According to DFT (r2SCAN), a (10-10)-oriented Rh1 Sn1 Zr1 surface (P-62m) (Zr-terminated, with Rh beneath) has a scalar surface stress ½ Tr f (positive if tensile) of 2.2 N/m.
According to DFT (r2SCAN), a (1 0 0)-oriented Nb5 Sb4 surface (I4/m) (Sb-terminated, with Nb beneath) has a scalar surface stress ½ Tr f (positive if tensile) of 0.7 N/m.
At the DFT (r2SCAN) level, a (1 1 0)-oriented wurtzite-stannite Cu2MnGeS4 surface (MnS-terminated, with CuS beneath) shows a scalar surface stress ½ Tr f (positive if tensile) of -0.4 N/m.
According to DFT (r2SCAN), a (0 0 1)-oriented Nb4 S2 Se2 Ta1 surface (C2/m) (Se-terminated, with Nb beneath) has a scalar surface stress ½ Tr f (positive if tensile) of -1.2 N/m.
At the r2SCAN+rVV10 level, a (10-17)-oriented As2 S1 Se2 surface (R-3m) (Se-terminated, with As beneath) shows a scalar surface stress ½ Tr f (positive if tensile) of 0.1 N/m.
At the r2SCAN+rVV10 level, a (1 0 -1)-oriented Ba2 S4 Ti1 surface (P2_1/m) (Ba-terminated, with S beneath) shows a scalar surface stress ½ Tr f (positive if tensile) of 0.1 N/m.
At the DFT (r2SCAN) level, a (3 1 0)-oriented Bi12 Ge1 O20 surface (I23) (terminated by Bi (out of Bi2O3), with a half layer of O, 3 O, a half layer of O, O, BiO3 (out of Bi2O3) and BiO beneath) shows a scalar surface stress ½ Tr f (positive if tensile) of 0.2 N/m.
At the DFT (r2SCAN) level, a (1 1 1)-oriented B2 Rh2 Sr1 surface (Fddd) (Sr-terminated, with B beneath) shows a scalar surface stress ½ Tr f (positive if tensile) of 1.8 N/m.
According to DFT (r2SCAN), a (10-10)-oriented Ru1 Te2 Zr6 surface (P-62m) (Zr-terminated, with Te beneath) has a scalar surface stress ½ Tr f (positive if tensile) of -0.1 N/m.
According to r2SCAN+rVV10, the (100) surface of AuP10 (P-1) (ending in 2 P over 2 P and AuP) has a scalar surface stress ½ Tr f (positive if tensile) of -0.3 N/m.
At the DFT (r2SCAN) level, a (1 1 2)-oriented Au1 Ge1 Pd5 surface (P4/mmm) (terminated by 2 Pd, with PdAuGe beneath) shows a scalar surface stress ½ Tr f (positive if tensile) of 2.1 N/m.
At the DFT (r2SCAN) level, a (11-20)-oriented Al13 Fe3 surface (R3c) (terminated by a half layer of Al, with 2 Al beneath) shows a scalar surface stress ½ Tr f (positive if tensile) of 3.1 N/m.